First-principles data

| formula | space group | case | functional | remark | net magnetic moment μ [Bohr magnetons per atom] | lab value |
|---|---|---|---|---|---|---|
| W5CoRu5Pt | Imm2 | on the lattice of Nb5CoRu5Pt | r2SCAN | - | 0.2 | - |
| perovskite KUO3 | - | - | PBEsol | - | 0.2 | - |
| CrHgO2 | R-3m | spins up-down-up-down | LDA (VWN) | - | 0.0 | - |
| MnBeSe2 | P-4m2 | uud spin arrangement | r2SCAN0 | - | 0.4 | - |
| Hf4Ru3Co | Pmmm | - | MS0 | - | 0.2 | - |
| Mn3B4 | Immm | - | v2-sregTM | - | 0.9 | - |
| VFeCoNi | Pmmm | at 3 gigapascals | vdW-DF-C09 | doubtful: the cells may be in different spin or electronic states, so their differences needn't come from the stated change | 0.4 | - |
| hcp Co | P63/mmc | 90° magnetic spiral | LDA | - | 0.0 | Co (P63/mmc): saturation moment per atom = 1.73 μB (bulk value) |
| IrAlO4 | Pmmm | Pmmm order with 50% unlike pairs | PBEsol | - | 0.0 | - |
| LiCrS2 | C2/m | at 6 gigapascals | AM05 | - | 0.0 | - |
| Co7Cu | Fm-3m | - | r2SCAN | - | 1.6 | - |
| gamma′-AlCo3 | - | - | v2-sregTM | - | 1.0 | - |